First-principles data

* monoclinic ZrO2 (P21/c), As on O's site, on the O site with 3 Zr neighbours at a mean 2.09 Å, net spin 1 μB at charge +6 and 0 μB at charge +5, in a metastable form at charge +6: HISS (remark: it has rearranged away from the named sites; one charge is never the lowest (negative U); an unsure charge correction; such values missed their lab check) reorganization energy in charge state +6, from the optimized geometry of charge state +5 1.24 eV, Huang–Rhys factor in charge state +6, starting from the geometry of charge state +5 28, ħω_eff, charge state q = +6, along the +6/+5 configuration coordinate 39 meV, reorganization energy in charge state +5, from the optimized geometry of charge state +6 1.47 eV, Huang–Rhys factor in charge state +5, starting from the geometry of charge state +6 33, ħω_eff, charge state q = +5, along the +6/+5 configuration coordinate 40 meV
* F-terminated wurtzite ZnO(10-10) with 11.9 F/nm², ligand transfer F* + BCl3 → Cl* + BFCl2, which hands Cl to a top Zn atom (originally bonded to 4 F and 1 O), 1.34 nm² slab cell: RPBE//r2SCAN+rVV10 (remark: not checked against measurements; the surface is metastable, as it has a lower form) ΔE of the deepest bound state found vs. the separated reactants -0.74 eV, reaction energy from the most strongly bound state found to the separated products -0.21 eV
* product complex of the vapor-phase ligand redistribution PtH3F3 + AlH3 → PtH4F2 + AlH2F, on the triplet surface: ωB97X-D3(BJ) Pt-F internuclear distance for the bond broken in going from reactants to products 3.95 Å, bond order (Mayer) of the Pt–F bond broken on going from reactants to products 0.00, Al-H internuclear distance for the bond broken in going from reactants to products 3.86 Å, bond order (Mayer) of the Al–H bond broken on going from reactants to products 0.00, platinum–hydrogen distance for the bond that the reaction forms 1.60 Å, Mayer bond index of the Pt-H bond that the reaction creates 0.79
* alpha-quartz silica (P3221, No. 154), Mg_Si–Sn_Si center, charge -1, spin 1/2, about C1 symmetry, nucleus: Sn with 4 O at 1.90 to 1.93 Å, part of the defect, 1.93 Å from the atom with the most spin: r2SCAN on HSE06 geometries (remark: HSE06, which gave the structure, may spread the hole too far) spin density integrated over the atom's Voronoi cell -0.006 electrons
* dinickel silicide (Pnma, No. 62), vacancy-assisted chromium migration, Ni-site species + V_Ni pair, cell setting with b < a < c: optB86b-vdW on r2SCAN geometries (remark: the same calculation in r2SCAN missed its lab check) activation energy for diffusion with a frozen-in vacancy concentration 1.33 eV
* amorphous gallium-zinc oxide (1:5 Ga:Zn), nearest metal to an H on metal at an O vacancy holding one H (charge -1; with two electrons trapped on metals): HSE06 on r2SCAN geometries (remark: such values missed their lab check; a learned potential made the glass; some sites may ionize in a larger cell; some sites aren't minima in HSE06; most sites are probably less stable than at charge +1) mean absolute ⁶⁷Zn NQCC (C_Q) across 19 sites where that atom is Zn 19.8 MHz, minimum absolute nuclear quadrupole coupling constant C_Q of zinc-67 among 19 sites where that atom is zinc 10.8 MHz, greatest magnitude of C_Q = e²qQ/h for ⁶⁷Zn among 19 sites where the species is Zn 39.5 MHz, 1σ dispersion in the magnitude of C_Q (e²qQ/h) for ⁶⁷Zn over 19 zinc sites 6.9 MHz, ⁶⁷Zn NQCC magnitude abs(C_Q), averaged over the 4 sites where it is bonded to 2 O and 1 H 16.1 MHz, ⁶⁷Zn NQCC magnitude abs(C_Q), averaged over the 14 sites where it is bonded to 3 O and 1 H 19.5 MHz
* copper (Fm-3m, No. 225), Al-Mo complex formed by replacing two Cu atoms with one Al and one Mo, 108-site supercell, pair separation 2.64 Å, lattice-site separation 2.53 Å, 4 common host neighbors: r2SCAN change in relaxation volume upon pair formation 0.5 Å^3, maximum displacement d_max of the host atoms 0.07 Å, Bader charge on Al 1.74 e, shortest Al-Cu interatomic distance 2.49 Å, displacement of Al from the ideal lattice site 0.07 Å, Bader charge on Mo 0.25 e
* the aqueous conversion of [InI2(H2O)4]⁺ (distorted octahedral, singlet) to [InI2(H2O)3]⁺ (trigonal bipyramidal, singlet), balanced by liquid water: PBE0-D3(BJ)/SMD//B3LYP-D4 with no outer waters (remark: not checked against measurements) standard free energy change ΔG° at 25 °C 6.1 kJ mol⁻¹
* reaction of [Co(H2O)6]²⁺ with C9H6NO⁻ in water to give [Co(C9H6NO)(H2O)4]⁺ and 2 H2O, ligand, in any protonation state: 8-hydroxyquinolinate: r2SCAN-D4/SMD//B3LYP-D4 with 12 explicit outer waters (remark: the same calculation in ωB97M-V/SMD missed its lab check; the method's mean absolute error on like measurements is 2.9 log units) log stability constant (log₁₀ K) at 25 °C 13.0
* hydroxylated monoclinic HfO2(001) slab carrying 7.6 bridging OH groups per square nanometer, band of the bend of OH bonded to two Hf (the 2nd highest in wavenumber of 3 such; 4 modes per cell), 1.1 nm² per periodic cell: PBEsol (remark: not checked against measurements) I_IR per cell (E ⊥ surface) 130 km/mol
* O vacancy holding one H in amorphous In-W oxide (In:W = 5:1), q = -1, d(H–In) = 1.74 Å, d_min(H···O) = 2.53 Å: r2SCAN (remark: a learned potential made the glass; this method's wavenumbers just missed their lab check) wavenumber of the stiffest harmonic H mode 1732 cm-1, Bader charge of H -0.39 e
* bare tetragonal SrTiO3(001), SrO-ended, ordered monolayer of the thiol C4H10S (R-SH → RS* + H*, R = butyl, H* on a surface anion): optB88-vdW on rev-vdW-DF2 geometries (remark: this kind of calculation missed its lab check; at one density or more, protons moved, so the layer isn't quite the equation's product) most favorable packing density by energy per molecule (3.3 or 4.95) 3.30 molecules/nm²
* amorphous mixed oxide of indium, gallium and zinc in the atomic proportions 4:1:1, In atom (neighbours O at 2.04, 2.09, 2.12, 2.16 and 2.37 Å; nearest metal In at 2.98 Å; 2.83 Å from the defect) at an O vacancy holding one H (charge 0; as H on metal; the missing O was bonded to 3 In; nearest metals In at 1.9 Å, In at 2.3 Å, In at 2.8 Å, In at 3.1 Å and Ga at 3.1 Å): r2SCAN (remark: not checked against measurements; a learned potential made the glass; the structure isn't a minimum in HSE06; this method's Ga and In couplings were 30 to 70% too small in two measured radicals; the isotropic part lacks core polarization; this form is never the stable one in HSE06) A_iso(¹¹⁵In) 132 MHz, principal hyperfine parameter A_ii of ¹¹⁵In (smallest in magnitude) 127 MHz, ¹¹⁵In HFCC (intermediate-magnitude principal component) 128 MHz, largest-magnitude principal value of the ¹¹⁵In hyperfine tensor 140 MHz
* protonolysis reaction Si(CH3)4(g) + CH3OH(g) → Si(CH3)3(OCH3)(g) + CH4(g): transition-state theory with Eckart tunneling on PBE0-D3(BJ)//ωB97X-D3(BJ) (remark: the same calculation in ωB97M-V missed its lab check on rates) log10 rate constant (cm3 molecule-1 s-1, 100 °C, high-P limit) -39.4, log10 rate constant (cm3 molecule-1 s-1, 200 °C, high-P limit) -34.0, log10 rate constant (cm3 molecule-1 s-1, 300 °C, high-P limit) -30.5, log10 rate constant (cm3 molecule-1 s-1, 400 °C, high-P limit) -27.9
* ALD surface step SiH4* + F* → SiH3* + HF* on Rh(111) with 11.9 nm⁻² of preadsorbed F, slab cell with a surface area of 1.01 nm²: rev-vdW-DF2 (remark: a lower path, on which other bonds change too, may exist) stretched Si-H bond length in the TS geometry (bond breaking) 1.93 Å, d(H–F) at the transition state for the incipient bond 1.46 Å, magnitude of the imaginary vibrational wavenumber at the saddle point, slab kept rigid 363 cm-1, net QTAIM charge on the adsorbate in the transition state 0.12 e, zero-point energy correction to the forward activation energy -0.06 eV
* one Re atom on free-standing monolayer 1T-PtSe2 with two Se vacancies, one in each face and as close as they can be, where it lands, in a periodic sheet of 46 atoms: r2SCAN+rVV10 highest occupied eigenvalue aligned to the electrostatic vacuum potential on the atom's side -5.39 eV, E_LUMO vs. vacuum level on the side with the atom -4.65 eV
* gaseous CH2FCH2, name: 2-fluoroethyl radical: binary-encounter-Bethe (BEB) theory on G0W0 levels//ωB97X-D3(BJ) (remark: not checked against measurements) σ_ion (total, electron impact, 70 eV) 6.35 Å², σ_ion (total, electron impact, 100 eV) 6.43 Å², σ_ion (total, electron impact, 200 eV) 5.39 Å², σ_ion (total, electron impact, 500 eV) 3.31 Å², σ_ion (total, electron impact, 1000 eV) 2.05 Å²
* CO on the Si-terminated (10-12) surface of TaSi2 precovered with 5.9 O/nm², slab cell with a surface area of 1.53 nm²: rev-vdW-DF2 (remark: this method missed its lab check on clean surfaces; the surface itself rearranges) adsorption energy (negative values indicate binding) -1.48 eV, E_ads − E_ads(clean surface), positive if weaker -0.05 eV
* non-crystalline LaAlO3, reaction La-O + HBr → La-Br + H-O of one molecule with one La-O bond, typical site, 2.67 Å La–O bond between the attacked La (bonded to 7 O) and the leaving O (bonded to 1 Al and 3 La, at 100°, 102° and 103° to the bond), product side: r2SCAN+rVV10 (remark: a learned potential made the glass; other bonds change too; the molecule falls apart with no barrier) net atomic charge on the attacked La (Bader) 2.13 e, net Bader charge on the departing O -1.49 e, QTAIM charge of the molecule's Br atom -0.74 e, q_Bader(transferred H) 0.63 e
* amorphous indium-zinc oxide (1:3 In:Zn), O atom (bonded to 2 In and 2 Zn at 1.98 to 2.12 Å), undefected host, quenched structure no. 5: HSE06 on r2SCAN geometries (remark: such values missed their lab check; a learned potential made the glass) oxygen-17 quadrupolar coupling C_Q -2.31 MHz
* reaction Al(N(CH3)2)3* → Al(N(CH3)2)2* + N(CH3)2* on Al-terminated θ-CuAl2(001) precovered with 8.2 Cl per nm², slab cell with a surface area of 1.83 nm²: harmonic transition-state theory on r2SCAN+rVV10//rev-vdW-DF2 (remark: the same calculation in rev-vdW-DF2 missed its lab check on clean surfaces' barriers; the surface itself rearranges; the layer rearranges into a higher form than its reference, and a lower one may exist; getting through the layer probably has a higher barrier; only an estimate, as no saddle converged; may be too fast, as any rise to the separated fragments isn't counted) log10 of the forward rate coefficient in s⁻¹ at 200 °C -5.5, log10 of the forward rate coefficient in s⁻¹ at 300 °C -3.1, log10 of the forward rate coefficient in s⁻¹ at 400 °C -1.5, log10 of the reactive sticking coefficient at 300 °C, neglecting site blocking by the layer -14.2
* surface reaction Mo((CH3)3CN)2(N(CH3)2)2* -> Mo((CH3)3CN)2(CH3NCH2)(N(CH3)2)* + H* on CO/Mo(110) at 4.6 CO per nm², slab cell with a surface area of 1.75 nm²: optB88-vdW//rev-vdW-DF2 (remark: the same calculation in rev-vdW-DF2 missed its lab check on clean surfaces' barriers; any barrier to entering the layer is left out) transition-state energy referenced to the vapor-phase reactant -4.50 eV
* reaction Co(Me-amd)2(g) + 2/3 Si3H8(g) → CoSi2(s) + 2 CH3CHNCH3(g) + 2 HCN(g) + 11/3 H2(g), Me-amd: N,N'-dimethylacetamidinate: r2SCAN+rVV10//rev-vdW-DF2 (remark: this method missed its lab check, putting depositions too far uphill) reaction energy without zero-point or thermal corrections 1.40 eV, reaction Gibbs energy at 200 °C with all gaseous species at partial pressures of 1 bar -2.75 eV, reaction Gibbs energy at 300 °C with all gaseous species at partial pressures of 1 bar -3.49 eV, reaction Gibbs energy at 400 °C with all gaseous species at partial pressures of 1 bar -4.23 eV
* amorphous mixed oxide of indium, gallium and zinc in the atomic proportions 1:3:2, Ga atom (bonded to 4 O; 3.91 Å from the defect) at an O vacancy (charge 0; the missing O was bonded to 1 In, 1 Ga and 2 Zn; nearest metals In at 1.5 Å, Zn at 1.8 Å, Ga at 2.0 Å, Zn at 2.5 Å and Ga at 3.6 Å): r2SCAN (remark: not checked against measurements; a learned potential made the glass; with the core hole its sign may differ) Ga 1s BE shift (initial state only) vs. mean Ga BE of the defect-free film -0.43 eV, initial-state ΔBE(Ga 1s) vs. the same atom without the defect 0.35 eV